Calculated properties

formula; symmetry; theory; remark; density of states within about 0.2 eV of the Fermi energy [states/eV per atom]
NaAlGa; P4/nmm, No. 129; PW91; doubtful; 0.380